compound & case & functional & remark & thermodynamic threshold (T = 0 K) [eV] \\
\hline
the gas-phase dissociative electron attachment e⁻ + SiF2ClBr → SiFClBr⁻ + F & - & B2GP-PLYP-D3(BJ)//ωB97X-D3(BJ) & not checked against measurements & 3.80 \\
dissociative attachment process e + IrBr₂ → Br⁻ + IrBr in the gas phase & - & CCSD(T)//ωB97X-D3(BJ) & not checked against measurements & 0.15 \\
gas-phase dissociative electron attachment e⁻ + ZnEt(nPr) → Zn(nPr)⁻ + C2H5 & - & r2SCAN-D4//ωB97X-D3(BJ) & not checked against measurements & 1.82 \\
gas-phase dissociative ionization e⁻ + Fe(CO)4(SMe2) → Fe(CO)4 + Me2S⁺ + 2 e⁻ & - & PBE0-D3(BJ)//ωB97X-D3(BJ) & not checked against measurements; the double hybrid and the other functionals disagree; a ground state's spin is unsure & 9.62 \\
reaction TiF(NH₂)(g) + e⁻ → TiF⁺(g) + NH₂(g) + 2e⁻ & - & B2GP-PLYP-D3(BJ)//ωB97X-D3(BJ) & not checked against measurements & 10.93 \\
the gas-phase dissociative ionization e⁻ + SnCl2(OMe) → SnCl2 + OCH3⁺ (rearranged) + 2 e⁻ & - & r2SCAN-D4//ωB97X-D3(BJ) & not checked against measurements & 8.76 \\
the gas-phase dissociative ionization e⁻ + AsHI → AsI + H⁺ + 2 e⁻ & - & PBE0-D3(BJ)//ωB97X-D3(BJ) & not checked against measurements & 16.32 \\
gas-phase electron–IrOCl₂ collision process yielding the IrOCl⁺ fragment ion, a neutral Cl atom and 2 free electrons & - & r2SCAN-D4//ωB97X-D3(BJ) & not checked against measurements & 13.24 \\
gas-phase dissociative electron attachment e⁻ + AlMe2(NEt2) → AlMe(NEt2)⁻ + CH3 & - & B2GP-PLYP-D3(BJ)//ωB97X-D3(BJ) & not checked against measurements & 2.56 \\
gas-phase ion-pair formation e⁻ + TiCl3(NMe2) → TiCl3⁻ + NMe2⁺ + e⁻ & - & PBE0-D3(BJ)//ωB97X-D3(BJ) & not checked against measurements; a ground state's spin is unsure; the ion is taken intact, though it has a lower isomer & 9.64 \\
the gas-phase ion-pair formation e⁻ + NMe2 → NMe⁺ (rearranged) + CH3⁻ + e⁻ & parent molecule: dimethylaminyl radical & ωB97M-V//ωB97X-D3(BJ) & not checked against measurements & 10.59 \\
dissociative attachment process e + RuH(CO)₄ → H⁻ + Ru(CO)₄ in the gas phase & - & r2SCAN-D4//ωB97X-D3(BJ) & not checked against measurements & 1.68 \\
the gas-phase dissociative ionization e⁻ + Si(O)H2 → Si(O)H + H⁺ + 2 e⁻ & - & CCSD(T)//ωB97X-D3(BJ) & not checked against measurements & 17.12 \\
dissociative attachment process e + OsH₂ → H⁻ + OsH in the gas phase & - & ωB97M-V//ωB97X-D3(BJ) & not checked against measurements & 1.96 \\
appearance of O⁺ from gaseous BiOCl under electron impact (co-products: BiCl + 2 e⁻) & - & r2SCAN-D4//ωB97X-D3(BJ) & not checked against measurements & 17.18 \\
F atom elimination from InF₃ upon gas-phase electron capture to leave the InF₂⁻ anion & - & r2SCAN-D4//ωB97X-D3(BJ) & not checked against measurements & 1.24 \\
gas-phase dissociative electron attachment e⁻ + Hnacnac → CH3NHCCHC(CH3)NCH3 + CH3⁻ & parent molecule: N,N'-dimethyl-2,4-pentanediimine (enamine) & r2SCAN-D4//ωB97X-D3(BJ) & not checked against measurements & 4.10 \\
gas-phase dissociative electron attachment e⁻ + AlCl(SMe) → AlCl⁻ + SMe & - & PBE0-D3(BJ)//ωB97X-D3(BJ) & not checked against measurements & 1.62 \\
the gas-phase dissociative ionization e⁻ + InMe3(NMe3) → InMe2(NMe3)⁺ + CH3 + 2 e⁻ & - & r2SCAN-D4//ωB97X-D3(BJ) & not checked against measurements & 7.55 \\
the gas-phase dissociative ionization e⁻ + TiCp2Cl → TiCp2 + Cl⁺ + 2 e⁻ & - & PBE0-D3(BJ)//ωB97X-D3(BJ) & not checked against measurements & 17.26 \\
NH₃⁺ + Ti + 2e⁻ fragmentation channel of gas-phase Ti(NH₃) under electron ionization & - & CCSD(T)//ωB97X-D3(BJ) & not checked against measurements; a ground state's spin is unsure & 10.77 \\
reaction Sb(SH)₃(g) + e⁻ → Sb(SH)₂⁺(g) + SH⁻(g) + e⁻ & - & CCSD(T)//ωB97X-D3(BJ) & not checked against measurements & 7.56 \\
gas-phase dissociative electron attachment e⁻ + nPrCHO → CH2CH2CHO⁻ + CH3 & parent molecule: butanal & ωB97M-V//ωB97X-D3(BJ) & not checked against measurements & 3.17 \\
the gas-phase dissociative electron attachment e⁻ + TaF2(NH2) → TaF2⁻ + NH2 & - & ωB97M-V//ωB97X-D3(BJ) & not checked against measurements; a ground state's spin is unsure & 3.12 \\
appearance of H⁺ from gaseous TiH₂Cl₂ under electron impact (co-products: TiHCl₂ + 2 e⁻) & - & ωB97M-V//ωB97X-D3(BJ) & not checked against measurements; unsure, as CCSD(T) disagrees & 15.58 \\
gas-phase dissociative ionization e⁻ + InMe3(OH2) → InMe3 + H2O⁺ + 2 e⁻ & - & B2GP-PLYP-D3(BJ)//ωB97X-D3(BJ) & not checked against measurements & 12.86 \\
OH⁻ formation from ZrO(OH)₂ by gas-phase DEA with loss of neutral ZrO(OH) & - & r2SCAN-D4//ωB97X-D3(BJ) & not checked against measurements & 3.48 \\
the gas-phase dissociative ionization e⁻ + SbCl2Br → SbClBr + Cl⁺ + 2 e⁻ & - & B2GP-PLYP-D3(BJ)//ωB97X-D3(BJ) & not checked against measurements & 16.17 \\
the gas-phase dissociative electron attachment e⁻ + CrI3 → CrI2⁻ + I & - & ωB97M-V//ωB97X-D3(BJ) & not checked against measurements; unsure, as CCSD(T) disagrees & -1.76 \\
gas-phase dissociative electron attachment e⁻ + Hthd → (CH3)3CC(O)CHC(OH)C(CH2)(CH3)2 + H⁻ & parent molecule: 2,2,6,6-tetramethyl-3,5-heptanedione (enol) & r2SCAN-D4//ωB97X-D3(BJ) & not checked against measurements & 3.44 \\
gas-phase dissociative ionization e⁻ + HfCpCl3 → HfCpCl2⁺ + Cl + 2 e⁻ & - & r2SCAN-D4//ωB97X-D3(BJ) & not checked against measurements & 11.85 \\
gas-phase dissociative electron attachment e⁻ + ZnMeI → ZnMe + I⁻ & - & CCSD(T)//ωB97X-D3(BJ) & not checked against measurements & 0.56 \\